Calculations on Pd5CoSn2 (Pmm2, No. 25) (pressurized to 2.5 GPa) with DFT (PBE) yield a V/N of 15.8 Å³ per atom.
With r2SCAN meta-GGA, we obtain for Co6ZrSiGe5 (P-6m2) a D(E) averaged from about 0.4 eV below to about 0.4 eV above EF of 0.576 states/eV per atom.